Ru4Co in R-3m / PET-OMat-S (machine-learned potential) / min. optical phonon freq. at Γ (imag. as negative): 87.51 cm⁻¹
La₄N₂O₃ in C2/m / PBEsol / min. optical phonon freq. at Γ (imag. as negative): 67.39 cm⁻¹